Q: What does r2SCAN+rVV10 give for N substituting for O at the 180° domain wall on (100) in ferroelectric orthorhombic (Pca2_1) HfO2 (with the tetragonal pattern reversed and the polar layers in register, charge -1, defect at (0.25, 0.75, 0.25) of the non-polar parent's cell, 3-fold O site, one defect per 51 Å² of wall)?
A: The shortest N bond length at the most stable site at the domain wall is 2.00 Å, the QTAIM (Bader) net charge of N at its lowest-energy position at the domain wall is -1.72 e, the smallest N bond length, lower-energy domain is 2.00 Å and the N Bader charge in the more stable domain is -1.70 e.

Q: What does r2SCAN give for diffusion of Al-site Y via Al vacancies in wurtzite aluminum nitride [P63mc] (path: the lowest for long-range travel within one plane, charge -3) (remark: a rival form or path lies close; not checked against measurements)?
A: The lowest principal component of the activation elastic dipole tensor, transition state minus the orientation average of the ground state (positive if the crystal expands) is -15.6 eV, the second-largest eigenvalue of the migration dipole tensor P_sad − ⟨Pgs⟩, ground state averaged over its orientations, positive sign for dilation is 0.8 eV and the ΔP_max, largest principal elastic dipole of the transition state after subtracting the orientation-averaged ground-state dipole (positive for dilatation of the crystal) is 11.7 eV.

Q: What does transition-state theory on HSE06-D3(BJ)//r2SCAN+rVV10 give for tetrakis(dimethylamido)hafnium adsorbed on amorphous Ta2O5 with 4.7 OH per nm² (1.27 nm² cell, gas at 10 Pa) (remark: not checked against measurements; one patch of a glass that a learned potential made; the slab has a lower form)?
A: The log10(θ) at adsorption-desorption equilibrium for the intact molecule, 250 °C, reactions ignored is -0.1.

Task: estimate the r2SCAN+rVV10//rev-vdW-DF2 result for the elementary step *SiCl + *H → *HCl + *Si on the Si-terminated (011) surface of IrSi (b < a < c setting) (remark: not checked against measurements).
Answer: reaction energy E_rxn, non-interacting separate adsorbates 1.43 eV

Task: estimate the PBEsol result for the band of the Si-H stretch of SiH bonded to three Si (one mode per cell) at the reacting site after the step NH3(g) → NH2* + H* (at two bonded surface atoms (bare Si and bare Si)) on H-terminated Si(110) (apart from the reaction site) (cell area 1.3 nm²) (remark: the product may have lower forms).
Answer: harmonic frequency 2081 cm-1

Q: What does detailed balance with unit sticking on rev-vdW-DF2 give for CH3NCH2 on the mixed aluminum/nickel-terminated NiAl (110) surface (remark: this method missed its lab check on binding energies)?
A: The base-10 logarithm of the desorption rate constant in s⁻¹ at 200 °C is 6.4, the base-10 logarithm of the desorption rate constant in s⁻¹ at 300 °C is 8.4 and the base-10 logarithm of the desorption rate constant in s⁻¹ at 400 °C is 9.7.

Task: estimate the LAK on r2SCAN geometries result for an O atom (bonded to 2 In, 1 Ga and 1 Zn; 3.22 Å from the defect) at an O vacancy holding two H (charge +2; as one H on metal and a hydroxyl; the missing O was bonded to 3 In and 1 Zn; nearest metals In at 1.8 Å, Zn at 2.0 Å, In at 2.4 Å, In at 2.6 Å and Ga at 3.5 Å) in InGaZnO4 in the amorphous phase (remark: such values missed their lab check; a learned potential made the glass; includes a lasting rearrangement of the glass).
Answer: C_Q(¹⁷O) -2.92 MHz

Q: What does r2SCAN+rVV10 give for the reaction triazole → C2H2N3* + H* (by C-H scission; triazole = 1,2,4-triazole) on bare Cu(111) (0.88 nm² cell)?
A: The Bader atomic charge of the Cu atom taking part in the reaction, at the transition state is 0.15 e, the Bader atomic charge of the C atom taking part in the reaction, at the transition state is 0.82 e and the Bader atomic charge of the H atom taking part in the reaction, at the transition state is -0.03 e.

Task: estimate the LAK on r2SCAN geometries result for an O atom (bonded to 2 In and 2 Zn; 3.84 Å from the defect) at interstitial H (charge -1; as a hydroxyl; nearest metals Zn at 2.3 Å, Ga at 2.5 Å, Zn at 2.6 Å, In at 2.8 Å and Zn at 2.9 Å) in amorphous mixed oxide of indium, gallium and zinc in the atomic proportions 4:2:3 (remark: such values missed their lab check; a learned potential made the glass; it may ionize in a larger cell; metals trap two of the electrons, and in HSE06 such forms are almost never as stable as charge +1; includes a lasting rearrangement of the glass).
Answer: C_Q(¹⁷O) 2.17 MHz

Task: estimate the HSE06 on r2SCAN geometries result for an O atom (bonded to 2 In and 1 Ga; 2.61 Å from the defect) at an O vacancy holding two H (charge 0; as two H on metals; the missing O was bonded to 3 In and 1 Ga; nearest metals In at 2.2 Å, In at 2.2 Å, In at 2.2 Å, Ga at 2.3 Å and In at 3.1 Å) in amorphous mixed oxide of indium, gallium and zinc in the atomic proportions 4:1:1 (remark: such values missed their lab check; a learned potential made the glass).
Answer: C_Q(¹⁷O) 5.09 MHz

Q: What does harmonic transition-state theory on optB88-vdW//rev-vdW-DF2 give for the reaction cyclo[CH2CH2CH2CH2CH2CH2]* → cyclo[CH2CH2CH2CH2CH2CH]* + H* on Ru(10-11) (remark: the same calculation in rev-vdW-DF2 missed its lab check on barriers)?
A: The 200 °C forward rate constant, log10(k/s⁻¹) is 6.9, the 300 °C forward rate constant, log10(k/s⁻¹) is 7.9, the 400 °C forward rate constant, log10(k/s⁻¹) is 8.6, the log10 of the reverse reaction rate per site in s⁻¹ at unit coverages and 300 °C is 6.3 and the log10 of the reactive sticking probability at 300 °C is -0.4.

Task: estimate the r2SCAN result for Si3Ge (space group P-4m2) in which Ga replaces 2.08% of the Si atoms (7.5×10²⁰ cm⁻³) (ordered alloy, periodic array of neutral dopants, site beside 2 Si and 2 Ge, at the undoped r2SCAN lattice, site symmetry mm2, no spin-orbit coupling) (remark: not checked against measurements; another form is close in energy, and other methods may prefer it).
Answer: dopant scattering strength for holes 0.32 eV from the band edge at scattering vector 0.57 Å⁻¹, as rms matrix element times cell volume 80 eV Å³

Q: What does PBE0-D3(BJ)//ωB97X-D3(BJ) give for dissociative electron attachment to gas-phase YCl3(CO) yielding Cl⁻ and YCl2(CO) (remark: not checked against measurements)?
A: The thermodynamic energy threshold E_thr at 0 K is 1.33 eV.

Q: What does r2SCAN with HSE06 band edges give for interstitial Ta in cubic dysprosium oxide [Ia-3] (remark: a lower state may be missing; spin-orbit coupling matters here, and is left out; less sure for a partly filled d or f shell; the host's gap may be too narrow)?
A: The (2+/+) CTL above the VBM is 4.20 eV, the (2+/+) CTL below the CBM is 1.25 eV, the (+/0) CTL above the VBM is 4.52 eV, the (+/0) CTL below the CBM is 0.93 eV, the (0/-) CTL above the VBM is 5.03 eV and the (0/-) CTL below the CBM is 0.43 eV.

Q: What does r2SCAN+rVV10 give for the band of the O-H stretch of weakly hydrogen-bonded OH bonded to Si (one mode per cell) at the reacting site before the step O-H* + SiH3(NiPr2) → O-SiH3* + HNiPr2 on α-cristobalite SiO2(101) with 4.9 single silanols per nm² (1.6 nm² cell) (remark: such values missed their lab check in r2SCAN+rVV10; rough for a hydrogen-bonded group)?
A: The anharmonicity-corrected wavenumber (Morse model) is 3500 cm-1.

Q: What does r2SCAN+rVV10 give for zb-AlN:Sc with Sc on 50% of cation sites (zero pressure, one Al24Sc24N48 SQS)?
A: The average Bader charge per Al atom is 2.48 e, the average Bader charge per Sc atom is 1.86 e and the average Bader charge per N atom is -2.17 e.

Task: estimate the r2SCAN result for an As substitutional on B in monoclinic Al7BN8 [Cm] (chemically ordered alloy).
Answer: Bader charge of the As atom in charge state +2 2.27 e, Bader charge of the As atom in charge state 0 1.34 e and Bader charge of the As atom in charge state -2 0.21 e

Q: What does transition-state theory on optB88-vdW//r2SCAN+rVV10 give for the reaction N-H* + Ru(tmm)(CO)3 → N-Ru(CO)3(tmm·H)* (Ru(tmm)(CO)3 = tricarbonyl(trimethylenemethane)ruthenium) at a full inhibitor layer of butylamine (bound by BuNH2 → C4H11N*; 1.7 per nm²) on amorphous Si3N4 with 4.3 NH2 and 4.3 NH per nm² (1.16 nm² cell, gas at 10 Pa) (remark: not checked against measurements; a higher saddle may lie on the way; an unconfirmed saddle; its edge-sharing tetrahedra may be unusually reactive; one patch of a glass that a learned potential made; other bonds change too; the product can fall back, so it assumes a further step that takes 1 s; the slab has a lower form; with estimated vibrations)?
A: The lg(r_net / s⁻¹) per site, competing pathways excluded, T = 150 °C is -5.1, the lg(r_net / s⁻¹) per site, competing pathways excluded, T = 250 °C is -4.6 and the lg(r_net / s⁻¹) per site, competing pathways excluded, T = 350 °C is -5.7.

Q: What does r2SCAN+rVV10 give for the reaction OH* + Hacac → acac* + H2O (Hacac = acetylacetone (enol)) on amorphous HfO2 with 6.7 OH per nm² (1.19 nm² cell) (remark: one patch of a glass that a learned potential made)?
A: The d(Hf–O) of the new bond in the product is 2.19 Å.

Q: What does B2GP-PLYP-D3(BJ)//ωB97X-D3(BJ) give for the gas-phase dissociative ionization e⁻ + HfCp(OH) → Hf(OH)⁺ + Cp + 2 e⁻ (remark: not checked against measurements)?
A: The thermodynamic energy threshold E_thr at 0 K is 10.86 eV.

Q: What does rev-vdW-DF2 give for Cu in place of one Sc atom 2.6 Å below the Al/Sc-terminated Al3Sc(111) surface?
A: The height of Cu relative to the top atomic plane of the clean surface is -2.52 Å, the Cu displacement from the ideal lattice site is 0.08 Å, the Cu–Al nearest-neighbour distance is 2.79 Å, the net charge on copper (Bader partitioning) is -0.54 e and the largest shift in a host atom's position is 0.13 Å.

Task: estimate the r2SCAN-D4//ωB97X-D3(BJ) result for the gas-phase EI fragmentation pathway NI2 + e⁻ → NI + I⁺ + 2e⁻ (remark: not checked against measurements).
Answer: thermodynamic energy threshold E_thr at 0 K 11.66 eV

Q: What does optB88-vdW give for α-aluminum?
A: The change in equilibrium volume relative to rev-vdW-DF2 is 1.0 %.

Q: What does r2SCAN ΔSCF on r2SCAN+rVV10 geometries give for a surface Al atom (bonded to 3 O, and to F of the adsorbate; 0.3 Å above the adsorbate-free surface's top heavy atom) beside intact adsorbed XeF2 on bare α-Al2O3(0001) (coverage 0.73 per nm²) (remark: its lab check passed, but had no case like this; at best metastable, as a reacted form is lower)?
A: The ΔEB(Al 2p3/2) relative to the substrate line is -0.16 eV, the initial-state contribution to the Al 2p3/2 core-level shift relative to the substrate peak is -0.59 eV and the screening component of the substrate-referenced aluminum 2p3/2 binding-energy shift is 0.43 eV.

Task: estimate the HSE06 result for oxygen vacancy with 2 incorporated hydrogen atoms near the interface of amorphous Al2O3 on amorphous In3GaZn2O8 (d_int = 5.2 Å (in a-Al2O3, from interface #1)) (remark: one site in one model; shallow levels aren't counted; the passivant doesn't stay bonded at the defect).
Answer: equilibrium charge state for EF = E_VBM of a-In3GaZn2O8 4 e and stable charge state with the Fermi level at the conduction band minimum of a-In3GaZn2O8 2 e

Q: What does rev-vdW-DF2 give for CH3CH2CH2* → CH3CHCH2* + H* on Rh(111) (remark: this method missed its lab check)?
A: The activation energy from the adsorbed reactant is 0.27 eV.

Q: What does rev-vdW-DF2 give for a 1T-HfS2-monolayer-supported Rh2 cluster (most stable structure found, including reactions with the surface) (remark: the same calculation in r2SCAN+rVV10 missed its lab check; it reacts with the surface, and a lower structure may well be missing)?
A: The Eb/n relative to isolated adatoms (positive = attractive) is 0.62 eV, the E_f/atom, referenced to the bulk metal is 0.83 eV and the binding energy per atom relative to free atoms (positive = bound) is 5.28 eV.

Task: estimate the CCSD(T)//ωB97X-D3(BJ) result for the gas-phase dissociative electron attachment e⁻ + AsHEt → AsEt + H⁻ (remark: not checked against measurements).
Answer: thermodynamic energy threshold E_thr at 0 K 2.16 eV

Task: estimate the r2SCAN result for Nb at the Mo(001)/TiN(001) coincidence interface (solute on an Mo site, 2.9 Å from the interface, 0.79 nm²/solute, 8:9 matched surface cells, rotated 45°, TiN strained by -0.7%/-0.7%) (remark: not checked against measurements; an idealized interface, with no sites tried inside the TiN).
Answer: energy of the segregated solute minus that of the solute on a substitutional site in bulk Mo 0.04 eV

Task: estimate the RPBE//r2SCAN+rVV10 result for the reaction Ge2H6(g) → GeH3* + GeH3* (dissociative adsorption) at two bonded surface atoms (bare Ge and bare Ge) on otherwise H-covered Si(110) (1.25 nm² cell) (remark: not checked against measurements; other bonds change too; the product isn't quite the equation's).
Answer: reaction energy relative to the separated reactants 0.46 eV

Task: estimate the HSE06//r2SCAN+rVV10 result for a rearranged form of bare β-Ga2O3(010), after adsorbing 7.3 HCl per nm² (1.37 nm² cell) (remark: a rebuilt layer, which a real surface needn't reach).
Answer: shift of the vacuum level from the unmodified surface, relative to the potential deep in the slab 0.17 eV

Task: estimate the LAK on r2SCAN geometries result for 4.5×10²⁰ cm⁻³ Ge-doped SiC (polytype 3C, F-43m, C-site dopant fraction 0.926%) (periodic charge-neutral doping, pristine r2SCAN lattice constants, SOC not included) (remark: not checked against measurements; the valence band edge is ill-defined).
Answer: shift of the lowest VBM sublevel (doped − undoped) -0.112 eV, spectral weight (SW) of the lowest of the levels split from the top of the valence band 66 %, energy of the second-lowest VBM-derived level in the doped crystal relative to the undoped VBM 0.336 eV and spectral weight of the second-lowest sublevel of the split valence band edge 31 %